| Compound | Space group | Case | Functional | Remark | Result | measured |
|---|---|---|---|---|---|---|
| (001)-oriented CoCu₂Al₈ surface | C2/m, #12 | slab thickness = 14.9 Å | vdW-DF-C09 | - | mean density of states in a window of roughly ±0.2 eV centred on EF 0.347 states/eV per atom | - |
| Ba5Sr4Mg | P4/mmm | (101) surface, 17.2 Å film | r²SCAN | - | mean density of states in a window of roughly ±0.2 eV centred on EF 1.499 states/eV per atom | - |
| (311)-oriented Cu3Au-type PdCu₃ surface | - | slab thickness = 4.4 Å | HISS | doubtful | mean density of states in a window of roughly ±0.2 eV centred on EF 0.177 states/eV per atom | - |
| Mg3Ru2PtSn3 | P-62m | (10-10) surface, 19.4 Å film | r²SCAN | doubtful | mean density of states in a window of roughly ±0.2 eV centred on EF 0.448 states/eV per atom | - |
| (001)-oriented Nb₃WMo₈ surface | Immm, #71 | slab thickness = 9.5 Å | r²SCAN | - | mean density of states in a window of roughly ±0.2 eV centred on EF 0.783 states/eV per atom | - |
| (110)-oriented YAlC surface | Cmcm, #63 | slab thickness = 13.0 Å | rMS-RPBEl | - | mean density of states in a window of roughly ±0.2 eV centred on EF 0.446 states/eV per atom | - |
| (100)-oriented TaPd₂ surface | Immm, #71 | slab thickness = 7.1 Å | r2SCAN+SOC | - | mean density of states in a window of roughly ±0.2 eV centred on EF 0.756 states/eV per atom | - |
| (101)-oriented TiW₄ surface | I4/m, #87 | slab thickness = 8.6 Å | mBEEF | - | mean density of states in a window of roughly ±0.2 eV centred on EF 0.837 states/eV per atom | - |
| (112̄0)-oriented Nb₃WC₄ surface | R3̄m, #166 | slab thickness = 6.3 Å | r2SCAN+SOC | doubtful | mean density of states in a window of roughly ±0.2 eV centred on EF 0.475 states/eV per atom | - |
| NiAgBi₂ | P3̄m1, #164 | - | r2SCAN+rVV10 | - | mean density of states in a window of roughly ±0.2 eV centred on EF 0.371 states/eV per atom; mean carrier speed at the Fermi energy 7.419 10⁵ m/s | - |
| (101̄0)-oriented RuRh surface | P3̄m1, #164 | slab thickness = 9.3 Å | r2SCAN+SOC | - | mean density of states in a window of roughly ±0.2 eV centred on EF 1.338 states/eV per atom | - |
| (112̄0)-oriented Cr₂ZnC surface | R3̄m, #166 | slab thickness = 4.2 Å | PBEsol | - | mean density of states in a window of roughly ±0.2 eV centred on EF 1.056 states/eV per atom; spin polarization around the Fermi energy 25.35 %; largest atomic spin magnetic moment 1.340 μ_B | - |
| (111)-oriented PtGe₂ surface | Fm3̄m, #225 | slab thickness = 10.4 Å | r2SCAN+SOC | - | mean density of states in a window of roughly ±0.2 eV centred on EF 0.374 states/eV per atom | - |
| (100)-oriented BaIrGe surface | P4/nmm, #129 | slab thickness = 8.4 Å | r2SCAN+SOC | doubtful | mean density of states in a window of roughly ±0.2 eV centred on EF 0.447 states/eV per atom | - |
| ordered MoSi₀.₅Ge₁.₅ | Cm, #8 | - | HSE06 | - | mean density of states in a window of roughly ±0.2 eV centred on EF 0.061 states/eV per atom | - |
| Fe₂Ga₃ | P3̄m1, #164 | - | r²SCAN | - | mean density of states in a window of roughly ±0.2 eV centred on EF 0.293 states/eV per atom; spin polarization around the Fermi energy -24.36 %; largest atomic spin magnetic moment 2.474 μ_B | - |
| (101)-oriented HfTi₂Al₄ surface | I4/mmm, #139 | slab thickness = 8.3 Å | PBEsol | - | mean density of states in a window of roughly ±0.2 eV centred on EF 0.833 states/eV per atom | - |
| (110)-oriented MoP surface | I4₁md, #109 | slab thickness = 5.6 Å | r²SCAN | - | mean density of states in a window of roughly ±0.2 eV centred on EF 1.020 states/eV per atom | - |
| (0001)-oriented Mg₆Ir₂Rh surface | P3̄m1, #164 | slab thickness = 8.4 Å | r²SCAN | - | mean density of states in a window of roughly ±0.2 eV centred on EF 0.394 states/eV per atom | - |
| ScZrRuCo | P4mm | (110) surface, 9.0 Å film | mBEEF | - | mean density of states in a window of roughly ±0.2 eV centred on EF 0.632 states/eV per atom; spin polarization around the Fermi energy -17.71 % | - |
| (112̄0)-oriented TiV₃C₂P₂ surface | P3m1, #156 | slab thickness = 4.6 Å | HSEsol | - | mean density of states in a window of roughly ±0.2 eV centred on EF 0.363 states/eV per atom | - |
| (112̄0)-oriented InGeTe₂ surface | R3̄m, #166 | slab thickness = 8.5 Å | PBEsol | - | mean density of states in a window of roughly ±0.2 eV centred on EF 0.236 states/eV per atom | - |
| Mn₃Ge | Pm3̄m, #221 | - | rev-vdW-DF2 | - | mean density of states in a window of roughly ±0.2 eV centred on EF 1.125 states/eV per atom; mean carrier speed at the Fermi energy 1.855 10⁵ m/s; spin polarization around the Fermi energy 63.64 %; largest atomic spin magnetic moment 1.640 μ_B | Mn3Ge (D0_19, P63/mmc): ordered moment 2.4 μB (for Mn, 77 K, composition Mn3.4Ge) |
| TmFe₂Si₂ | I4/mmm, #139 | - | HSE12 | - | mean density of states in a window of roughly ±0.2 eV centred on EF 0.184 states/eV per atom; spin polarization around the Fermi energy 5.04 %; largest atomic spin magnetic moment 1.966 μ_B | - |
| (110)-oriented Sc₅Al₃ surface | P4/mmm, #123 | slab thickness = 11.0 Å | r²SCAN | - | mean density of states in a window of roughly ±0.2 eV centred on EF 1.030 states/eV per atom | - |
| (110)-oriented AuCuSi surface | F4̄3m, #216 | slab thickness = 10.1 Å | HSE06 | doubtful | mean density of states in a window of roughly ±0.2 eV centred on EF 0.327 states/eV per atom | - |
| (112̄0)-oriented Ba₂PdGe surface | R3m, #160 | slab thickness = 6.7 Å | vdW-DF3-opt1 | - | mean density of states in a window of roughly ±0.2 eV centred on EF 1.075 states/eV per atom | - |
| (311)-oriented 3C-Ag surface | - | slab thickness = 4.9 Å | SCC-DFTB (tight binding) | - | mean density of states in a window of roughly ±0.2 eV centred on EF 0.320 states/eV per atom | - |
| (0001)-oriented Mg₄IrCu₂ surface | R3̄m, #166 | slab thickness = 21.1 Å | PBEsol | - | mean density of states in a window of roughly ±0.2 eV centred on EF 0.503 states/eV per atom | - |
| (101̄1)-oriented Sc₃Zr₂N₄ surface | R3̄m, #166 | slab thickness = 8.3 Å | r²SCAN | - | mean density of states in a window of roughly ±0.2 eV centred on EF 0.569 states/eV per atom | - |
| (112̄0)-oriented Pt₂NiCu₅ surface | R3m, #160 | slab thickness = 6.6 Å | PBEsol | - | mean density of states in a window of roughly ±0.2 eV centred on EF 0.828 states/eV per atom; largest atomic spin magnetic moment 0.700 μ_B | - |
| (110)-oriented Sc₂RuPd surface | P4/mmm, #123 | slab thickness = 6.8 Å | PBEsol | - | mean density of states in a window of roughly ±0.2 eV centred on EF 0.727 states/eV per atom | - |